Simulation summary

C4Hf2NbSc in P2/m, no. 10 | DFT-r2SCAN | ρλ along the worst axis 29.4 ×10⁻¹⁶ Ω m²